GeO4Si (Cmmm, no. 65), (001) in-plane biaxial strain of -1% by DFT-PBEsol -> hole mass (harmonic mean over directions) 1.222 m_e, energy relative to the unstrained cell 2.806 meV/atom, mean in-plane stress, positive in tension -4.786 GPa
NaCO2 (P21/c) by DFT (r2SCAN) (remark: doubtful) -> hole mass (harmonic mean over directions) 5.465 m_e
InP, uniaxially strained by -1% along [111] by PBE+D3(BJ) -> hole mass (harmonic mean over directions) 0.114 m_e, energy relative to the unstrained cell 0.832 meV/atom, uniaxial stress, positive in tension -1.031 GPa [observed: unstrained InP (F-43m): hole mass 0.6 m_e (300 K)]
hexagonal La2O3 (P-3m1, no. 164), (0001) in-plane biaxial strain of +3% by DFT-PBE -> hole mass (harmonic mean over directions) 1.641 m_e